PBEsol gives a trigonal zinc silicon phosphide(11-20) slab in P3m1 (slab thickness = 7.5 Å) an ionisation energy of 5.19 eV.